| compound | space group | case | functional | remark | result |
|---|---|---|---|---|---|
| an adlayer of CH3 on Rh(211) | - | 1.07 nm² cell | rev-vdW-DF2 | - | eΦ at an adsorbate coverage of 10.3 per nm² 4.47 eV; q_Bader per adsorbate (average, 10.3 nm⁻²) -0.16 e |
| pristine platinum (111) surface | - | one impact of a neutral 6.8 eV Xe atom, incident at 45° from the normal, on a line that passes 0.89 Å from Pt at the top and 1.11 Å from Pt at the top, slab at 0 K | r²SCAN molecular dynamics | not checked against measurements; one trajectory, not a mean | number of substrate bonds left broken 0.00 |
| interstitial O atom at the asymmetric 53° (12 -10 -2 3)/(-4 -6 10 13) GB in hcp Ru | - | site ranked 65 of 161 from the most stable by a learned potential, 0.77 solute atoms per nm² | r2SCAN | not checked against measurements | segregation energy E_seg, referenced to the lowest-energy site in bulk Ru (negative means segregation is favorable) -1.17 eV |
| Pd_6 on clean Ti-terminated TiN(111) | - | lowest form found, unreacted with the surface | r²SCAN+rVV10 | this method missed its lab check; a larger cell may hold a lower, longer shape; the slab's magnetism may be an artefact; this method wrongly makes the bulk metal magnetic | energy per metal atom referenced to the bulk phase of the metal -0.81 eV |
| amorphous InGaZnO4 cooled from the melt at 3 K/ps | - | O atom (bonded to 2 In, 1 Ga and 1 Zn; to 2 In and 1 Ga without the defect; 2.16 Å from the defect) at an O vacancy holding one H (charge -1; as H on metal; the missing O was bonded to 2 In and 1 Zn; nearest metals In at 1.8 Å, In at 1.8 Å, Zn at 2.0 Å, Ga at 3.0 Å and Ga at 3.4 Å) | r2SCAN | not checked against measurements; a learned potential made the glass; metals trap two of the electrons, and in HSE06 such forms are almost never as stable as charge +1; without the cell's charged background, about 0.2 eV higher per unit of positive charge; with the core hole its sign may differ | initial-state ΔBE(O 1s) vs. the O mean in the defect-free film 0.40 eV; O 1s BE shift (initial state only, same atom, defective minus pristine) 0.52 eV |
| amorphous SiO2 bearing 2.1 O-bound trimethylsilyl (TMS) groups and 2.1 OH per square nanometer | - | band of the antisymmetric C-H stretch of CH3 bonded to Si (18 modes per cell), 1.5 nm² cell | rev-vdW-DF2 | such values missed their lab check in r2SCAN+rVV10; one small patch, and a learned potential made the glass | mean harmonic wavenumber weighted by IR intensity 3012 cm-1 |
| decomposition of adsorbed CH3C(C)CH to adsorbed CH3CC and adsorbed CH on the Mo(110) surface | - | - | rev-vdW-DF2 | - | r‡(C–C), breaking bond 1.89 angstrom; magnitude of the imaginary frequency at the transition state in the rigid-slab approximation 356 cm-1; net Bader charge of the adsorbate at the transition state -1.84 e; ZPE correction to the forward barrier -0.06 eV |
| gaseous RhHClI(CO)2 | - | - | ωB97X-D3(BJ) | - | net dipole moment 0.75 D |
| cubic intermetallic NiAl | Pm-3m | neutral vacancy on the Al sublattice (V_{Al}), rich limits set by the pure elements or spontaneous vacancies, ignoring other compounds | PBEsol on r²SCAN geometries | not checked against measurements; the vacancy reconstructs | formation energy in the Ni-rich limit 0.88 eV; formation energy in the Al-rich limit 2.00 eV |
| Ge-doped layered hexagonal Al0.75Sc0.25N with charge-compensating cation vacancies (Ge on 6.25%, vacancies on 2.08% of cation sites), layers held flat | - | stress-free, one quasi-random Al32Sc12Ge3N48 cell | r²SCAN+rVV10 | - | ECN(Al) 4.5; average bond distance of Al to its bonded neighbors 1.961 angstrom; ECN(Sc) 4.8; average bond distance of Sc to its bonded neighbors 2.101 angstrom; ECN(Ge) 4.2; average bond distance of Ge to its bonded neighbors 1.915 angstrom |
| thermal ALD of Ir on Ir(111) from Ir(acac)(CO)2, then H2O2 | - | doses: 10 Pa for 2 s then 100 Pa for 10 s, with 5 s purges, acac: acetylacetonate | a mean-field microkinetic model on optB88-vdW//rev-vdW-DF2 (worse than guessing on published processes) | this model missed its lab check; the model has no sink for the precursor's carbon, so any that stays limits growth; no growth of Ir, with solid C favoured; that may be false, as this functional puts deposition too far uphill | net Ir GPC at 100 °C 0.00 atoms/nm² |
| two-atom system of uncharged Y and La in free space | - | lowest electronic state found, relative to the separate atoms | scalar-relativistic MP2 | not checked against measurements | interatomic potential at 0.35 Å 8425.0 eV; interatomic potential at 0.4 Å 5778.1 eV; interatomic potential at 0.45 Å 4145.6 eV; interatomic potential at 0.5 Å 3075.9 eV; interatomic potential at 0.6 Å 1767.6 eV; interatomic potential at 0.7 Å 1031.4 eV |
| amorphous In-Ga-Zn-O (In:Ga:Zn = 1:3:6) | - | Zn atom (bonded to 5 O at 1.97 to 2.47 Å), defect-free, quenched sample 1 | HSE06 on r²SCAN geometries | such values missed their lab check; a learned potential made the glass | ⁶⁷Zn quadrupole coupling C_Q (eQV_zz/h) -22.1 MHz |
| hexagonal GaN | - | H–vacancy defect pair (H_{i}–V_{N}), net spin 1 μB at charge +1 and 0 μB at charge 0 | HSE06 | one charge is never the lowest (negative U); from an extrapolated curve; such barriers missed their lab check, and real ones can be far lower | classical activation energy for electron capture at charge +1, from the CC diagram 0.00 eV |
| orthorhombic intermetallic CaPdCd | Pnma | r2SCAN structure, axes b < a < c | PBEsol + Boltzmann transport with a constant mean free path | the same calculation in r2SCAN missed its lab check; a component's sign depends on the scattering that is assumed | ordinary Hall coefficient for B ∥ a and ωcτ ≪ 1 at 295 K (RH < 0 for electrons) -0.509 ×10⁻¹⁰ m³/C; low-field Hall coefficient R0 for H ∥ b at T = 295 K -2.46 ×10⁻¹⁰ m³/C; ordinary Hall coefficient R0 in the low-field limit (T = 295 K, H ∥ c, negative for electrons) -1.57 ×10⁻¹⁰ m³/C; directionally averaged low-field Hall coefficient R0 at T = 295 K -1.51 ×10⁻¹⁰ m³/C |
| aqueous-phase [Ru(C5H5N)(H2O)5]3+ | - | octahedral, doublet, ligand bound by 1 ring N; ligand, in any protonation state: pyridine | ωB97M-V/SMD//B3LYP-D4 with no outer waters | - | q_IAO(Ru) 1.41 e; intrinsic atomic orbital charge on the pyridine ligand 0.34 e; mean q_IAO per H₂O ligand 0.25 e; charge of the most positive hydrogen atom in the intrinsic atomic orbital basis 0.459 e; atomic spin population of ruthenium 0.93 |